CaSe3TeZn3 in R3m by PET-OMat-S (machine-learned potential) → energy of formation -0.85 eV/atom
IrNaTe2 in P63/mmc by r2SCAN (remark: doubtful: two programs disagree under PBEsol) → energy of formation -0.54 eV/atom
Cs2PdTe2 in Immm by mBEEF → energy of formation -1.01 eV/atom
B2CdGeO6 in R-3 by MACE-MPA-0 (machine-learned potential) → energy of formation -2.10 eV/atom
Ga3InAs2Sb2 in Pmm2 by PET-OMAD-S (machine-learned potential) → energy of formation -0.17 eV/atom
MoNb2O8 in Cm by r2SCAN → energy of formation -2.57 eV/atom
CdMg2S2Se2Zn in Amm2 by MACE-MPA-0 (machine-learned potential) → energy of formation -0.99 eV/atom
Cu2MgTe4V in I-42m by PET-OMat-S (machine-learned potential) → energy of formation -0.25 eV/atom
Au3BaGe in I4mm by PBEsol → energy of formation -0.52 eV/atom
CdHf3N4 in Pm-3m by r2SCAN → energy of formation -1.35 eV/atom
CoCu2In in P4/mmm by PBEsol → energy of formation 0.09 eV/atom
Cu3Hf in Pm-3m by r2SCAN → energy of formation 0.13 eV/atom